{"formula": "zinc-blende ZnS", "sg": "No. 216", "case": "Zn-site Ru", "xc": "G₀W₀@r2SCAN + r2SCAN relaxation energies", "remark": "less sure for a partly filled d or f shell; the host's gap may be too narrow; not converged with the cell's size; not checked against measurements", "trap level E_t − E_v (2+/+) [eV]": 0.89}
{"formula": "zinc-blende ZnTe", "case": "Pd interstitial", "xc": "r2SCAN+rVV10 with HSE06 band edges", "remark": "a lower state may be missing; spin-orbit coupling matters here, and is left out; less sure for a partly filled d or f shell", "trap level E_t − E_v (+/0) [eV]": 0.19, "donor ionization energy (+/0) [eV]": 2.13}
{"formula": "monoclinic HfO2", "sg": "No. 14", "case": "Si–Ta complex (Si_Hf–Ta_Hf), ground-state configuration in each charge state", "xc": "r2SCAN", "remark": "its two charges lie on unlike sites or axes; not checked against measurements", "trap level E_t − E_v (+/0) [eV]": 3.84, "∂(ε(+1/0) − E_VBM)/∂P [meV/GPa]": 29, "rate of change with pressure of E_C − E_T for the (+1/0) level [meV/GPa]": -23}
{"formula": "InAl3P4", "sg": "No. 215", "case": "Al-site Ni, alloy with ordered site occupancies", "xc": "DD-RSH-CAM", "remark": "less sure for a partly filled d or f shell; a charge may not be stable; this method missed its lab check", "trap level E_t − E_v (+/0) [eV]": 0.04, "donor ionization energy (+/0) [eV]": 2.50}
{"formula": "rutile GeO2", "sg": "No. 136", "case": "Ge-site Nb, ground-state configuration in each charge state", "xc": "r2SCAN", "remark": "not checked against measurements", "trap level E_t − E_v (+/0) [eV]": 2.11, "∂(ε(+1/0) − E_VBM)/∂P [meV/GPa]": 5, "rate of change with pressure of E_C − E_T for the (+1/0) level [meV/GPa]": 46}
{"formula": "MgO", "sg": "Fm-3m", "case": "Mn on Mg's site, net spin 3 μB at charge +2 and 4 μB at charge +1", "xc": "HISS", "remark": "this method missed its lab check", "trap level E_t − E_v (2+/+) [eV]": 1.85, "trap depth E_c − E_t (2+/+) [eV]": 5.96}
{"formula": "4H-SiC", "case": "P–S complex (P_Si–S_C), ground-state configuration in each charge state", "xc": "r2SCAN", "remark": "the pair may not be bound; not checked against measurements", "trap level E_t − E_v (3+/2+) [eV]": 0.85, "∂(ε(+3/+2) − E_VBM)/∂P [meV/GPa]": 6, "rate of change with pressure of E_C − E_T for the (+3/+2) level [meV/GPa]": -4}
{"formula": "Si2CN4", "sg": "No. 41", "case": "Si-site Re", "xc": "r2SCAN with HSE06 band edges", "remark": "spin-orbit coupling matters here, and is left out; less sure for a partly filled d or f shell; an unsure finite-size correction; the carriers may be the host's own; a charge may not be stable; the host's gap may be too narrow", "trap level E_t − E_v (2-/3-) [eV]": 4.50, "trap depth E_c − E_t (2-/3-) [eV]": 1.27}
{"formula": "ScAl7N8", "sg": "Cm", "case": "Ce on Al's site, an ordered alloy, on the 2a site with 4 N neighbours at a mean 1.91 Å", "xc": "G₀W₀@r2SCAN + r2SCAN relaxation energies", "remark": "less sure for a partly filled d or f shell; the host's gap may be too narrow; a doubtful quasiparticle; not converged with the cell's size; not checked against measurements", "trap level E_t − E_v (+/0) [eV]": 2.89}
{"formula": "ZrSiO4", "sg": "I41/amd", "case": "F on O's site next to a vacancy of O, in its lowest form at each charge", "xc": "DD-r2SCAN", "remark": "not checked against measurements", "trap level E_t − E_v (3+/+) [eV]": 3.96, "∂(ε(+3/+1) − E_VBM)/∂P [meV/GPa]": -24, "rate of change with pressure of E_C − E_T for the (+3/+1) level [meV/GPa]": 51}
{"formula": "HfZrO4", "sg": "Pc", "case": "Mg on Hf's site next to interstitial H, net spin 1 μB at charge -2 and 0 μB at charge -3", "xc": "DD-r2SCAN", "remark": "one charge is never the lowest (negative U); the pair isn't bound at some charges", "trap level E_t − E_v (2-/3-) [eV]": 3.62, "trap depth E_c − E_t (2-/3-) [eV]": 2.71}
{"formula": "silver interstitial in methylated silica glass (SiCOH) with two methyls per three silicon atoms", "case": "cell average, taking the minimum-energy configuration from each cell", "xc": "PBEsol on r2SCAN geometries", "remark": "not checked against measurements; the glass is a bond-switching model", "trap level E_t − E_v (+/0) [eV]": 3.44, "acceptor ionization energy (0/-) [eV]": 3.91}
{"formula": "bixbyite In2O3", "sg": "Ia-3", "case": "Ti on In's site next to a vacancy of In, on the In site with 6 O neighbours at a mean 2.18 Å and the In site with 6 O neighbours at a mean 2.19 Å, net spin 1 μB at charge -1 and 0 μB at charge -2, in a metastable form at charge -1", "xc": "HSE06", "remark": "one charge is never the lowest (negative U)", "trap level E_t − E_v (-/2-) [eV]": 1.46, "trap depth E_c − E_t (-/2-) [eV]": 1.14}
{"formula": "zinc-blende ZnSe", "sg": "No. 216", "case": "vacancy–H complex (V_Se–H_i), ground-state configuration in each charge state", "xc": "DD-r2SCAN", "remark": "not checked against measurements", "trap level E_t − E_v (+/-) [eV]": 2.18, "∂(ε(+1/-1) − E_VBM)/∂P [meV/GPa]": -58, "rate of change with pressure of E_C − E_T for the (+1/-1) level [meV/GPa]": 128}
{"formula": "an adatom of Cr on free-standing monolayer InSe", "xc": "rev-vdW-DF2", "remark": "such values missed their lab check", "trap level E_t − E_v (2+/+) [eV]": -0.46, "trap depth E_c − E_t (2+/+) [eV]": 1.92, "position of the +2/+1 defect transition level relative to E_vac [eV]": -6.62, "trap level E_t − E_v (+/0) [eV]": 0.87, "donor ionization energy (+/0) [eV]": 0.59, "position of the +1/0 defect transition level relative to E_vac [eV]": -5.29}
{"formula": "F on S's site in free-standing monolayer MoS2 (2H) under 2% biaxial compression", "xc": "r2SCAN+rVV10+SOC", "remark": "such values missed their lab check", "trap level E_t − E_v (+/0) [eV]": 0.96, "donor ionization energy (+/0) [eV]": 0.96, "position of the +1/0 defect transition level relative to E_vac [eV]": -5.07, "acceptor ionization energy (0/-) [eV]": 1.96, "trap depth E_c − E_t (0/-) [eV]": -0.04, "position of the 0/-1 defect transition level relative to E_vac [eV]": -4.07}
{"formula": "monoclinic ZrO2", "sg": "P21/c", "case": "Sc on Zr's site, net spin 1 μB at charge 0 and 0 μB at charge -1", "xc": "HSE06", "remark": "the same atoms are lower as another defect; the host itself traps this carrier about as well", "acceptor ionization energy (0/-) [eV]": 0.62, "trap depth E_c − E_t (0/-) [eV]": 4.67}
{"formula": "rutile TiO2", "case": "Ti-site Ga, net magnetization 1 μB (q = 0), 0 μB (q = -1)", "xc": "HISS", "remark": "depends on the cell's size; the host itself traps this carrier about as well; this method missed its lab check", "acceptor ionization energy (0/-) [eV]": 0.85, "trap depth E_c − E_t (0/-) [eV]": 3.30}
{"formula": "tetragonal SrTiO3", "sg": "No. 140", "case": "Ti-site Cd, total spin moment of 1 μB in the +1 charge state and 0 μB in the 0 charge state, with a metastable structure in the 0 charge state", "xc": "HSE06", "remark": "depends on the cell's size; the host itself traps this carrier about as well; may include a distortion of the host itself", "trap level E_t − E_v (+/0) [eV]": 0.49, "donor ionization energy (+/0) [eV]": 2.86}
{"formula": "interstitially incorporated W in amorphous GeSe", "case": "cell average, taking the minimum-energy configuration from each cell", "xc": "DD-PBE0 on r2SCAN geometries", "remark": "not checked against measurements; a learned potential made the glass; inside a band", "trap level E_t − E_v (4+/3+) [eV]": -0.03}
{"formula": "vanadium on Mo's site beside O on Se's site in free-standing monolayer 2H-MoSe2", "xc": "r2SCAN+rVV10+SOC", "remark": "such values missed their lab check", "trap level E_t − E_v (+/0) [eV]": -0.34, "donor ionization energy (+/0) [eV]": 1.80, "position of the +1/0 defect transition level relative to E_vac [eV]": -5.82, "acceptor ionization energy (0/-) [eV]": 0.52, "trap depth E_c − E_t (0/-) [eV]": 0.95, "position of the 0/-1 defect transition level relative to E_vac [eV]": -4.96}
{"formula": "rhombohedral BaTiO3", "sg": "No. 160", "case": "O-site P", "xc": "r2SCAN with HSE06 band edges", "remark": "an unsure finite-size correction; the host's gap is unsure; this method missed its lab check", "trap level E_t − E_v (7+/5+) [eV]": 1.64, "trap depth E_c − E_t (7+/5+) [eV]": 2.32, "trap level E_t − E_v (5+/3+) [eV]": 2.47, "trap depth E_c − E_t (5+/3+) [eV]": 1.49}
{"formula": "Te on Se's site beside a vacancy of Se across the layer in free-standing monolayer 2H-WSe2", "xc": "rev-vdW-DF2", "remark": "such values missed their lab check", "acceptor ionization energy (0/-) [eV]": 1.49, "trap depth E_c − E_t (0/-) [eV]": 0.11, "position of the 0/-1 defect transition level relative to E_vac [eV]": -3.82}
{"formula": "Si-I", "case": "Sb–C complex (Sb_Si–C_i), ground-state configuration in each charge state", "xc": "HSE06", "trap level E_t − E_v (+/0) [eV]": 0.65, "∂(ε(+1/0) − E_VBM)/∂P [meV/GPa]": -12, "rate of change with pressure of E_C − E_T for the (+1/0) level [meV/GPa]": -6}